We ran DFT-PBEsol on a sheet of vanadium disulfide (VS2) (remark: doubtful: a missing or small moment may come from starting with too little spin, or none) and found that its density of states within about 0.2 eV of the Fermi level is 0.777 states/eV per atom. When Bi1 Nb1 O6 Sn2 [P4/mmm, no. 123] is calculated with MS2, the density of states within about 0.2 eV of the Fermi level is 0.232 states/eV per atom.